DFT results

With r2SCAN+rVV10, we obtain for InLuBaTe4 (Pmc2_1) a volume of 33.6 Å³/atom.